{"compound": "LaGeBr", "space_group": "P-3m1", "method": "r2SCAN+rVV10", "formation energy per atom [eV/atom]": -1.48}